- Zn2SnSiP4 [I-4, no. 82]: HSE06+D3 calculated direct gap E_g^dir 2.12 eV, calculated band gap with SOC 1.96 eV, mass density 4.15 g/cm^3, signed distance to the hull of all other phases (positive above) 7 meV atom⁻¹